Simulation summary

We ran Quantum ESPRESSO (PBE, charged gate) on Br/Ge3/CN under 1.5% compressive strain at an electron density of 1.9×10¹³ cm⁻² and found that its Stark-effect gap shift ΔE_g is 3 meV and its CET is 1.35 nm.
When CCH|Si1Ge3Si1|H at +2.1% strain with 4×10¹² holes per cm² is calculated with r2SCAN meta-GGA, the Stark-effect gap shift ΔE_g is -34 meV, the V_G is 0.914 V and the CET is 2.24 nm.
We ran our DFT code (LDA, rigid bands) on a 1.5% tensile-strained H/Ge2/H film with a sheet electron concentration of 16×10¹² cm⁻² and found that its Stark-effect gap shift ΔE_g is -8 meV, its V_G is 1.64 V and its CET is 1.99 nm.
We ran our DFT code (LDA, charged gate) on H|Si5|H at +1.5% strain with 8.5×10¹² holes per cm² and found that its Stark-effect gap shift ΔE_g is -47 meV, its V_G is -1.08 V and its CET is 1.80 nm.
When Cl|Si1Ge3Si1|NC at +1% strain with 24.5×10¹² holes per cm² is calculated with r2SCAN meta-GGA, the Stark-effect gap shift ΔE_g is -44 meV, the V_G is -2.83 V and the CET is 1.64 nm.
We ran VASP (PBE, rigid bands) on a Si4 film passivated with H on one side and H on the other at an areal hole density of 2.1×10¹³ cm⁻² and found that its Stark-effect gap shift ΔE_g is -28 meV, its V_G is -1.85 V and its CET is 1.78 nm.
When H|Si1Ge3|Br at +1% strain with 12.5×10¹² holes per cm² is calculated with VASP (PBE, rigid bands), the Stark-effect gap shift ΔE_g is -114 meV.
When Br|Ge1Si1|CH3 at −1% strain with 19×10¹² electrons per cm² is calculated with our DFT code (LDA, rigid bands), the Stark-effect gap shift ΔE_g is 59 meV and the CET is 1.40 nm.
When H|Si2|Br at −2% strain with 5×10¹² holes per cm² is calculated with our DFT code (LDA, charged gate), the Stark-effect gap shift ΔE_g is -35 meV, the V_G is -0.425 V and the CET is 1.80 nm.
We ran VASP (PBE, rigid bands) on CN|Si3Ge1|H at +1% strain with 12×10¹² holes per cm² and found that its Stark-effect gap shift ΔE_g is -133 meV and its CET is 1.88 nm.
We ran our DFT code (LDA, rigid bands) on Br|Si3|CH3 at +1% strain with 19×10¹² electrons per cm² and found that its Stark-effect gap shift ΔE_g is 25 meV and its CET is 1.46 nm.
When H|Ge1Si1|Cl at −2.9% strain with 16.5×10¹² holes per cm² is calculated with VASP (PBE, rigid bands), the Stark-effect gap shift ΔE_g is 44 meV.